DFT results

According to r2SCAN+rVV10, Ba4OCl6 (space group P63mc) (at 300 K) has a frequency at 50% cumulative lattice thermal conductivity of 26 cm-1 and a frequency at 90% cumulative lattice thermal conductivity of 92 cm-1. According to HSE06 + spin-orbit coupling, ScPtP (space group Pnma) has an intrinsic c-axis thermopower at room temperature of -3 uV/K, an intrinsic c-axis thermopower at 600 K of -4 uV/K and an intrinsic c-axis thermopower at 900 K of -6 uV/K.